Calculated properties

When Sc6GaC2Bi in P4/mmm, no. 123 is calculated with DFT-LDA, the volume per atom is 17.3 Å3/atom.